First-principles data

When a (11-20) slab of aluminum antimonide (~11 Å thick, outermost Sb replaced by P) is calculated with DFT-HSE06, the ionization potential is 5.78 eV.

When the (100) face of ZnCd2S3 in #5 (6.0 Å thick) is calculated with revPBE, the ionization potential is 5.91 eV.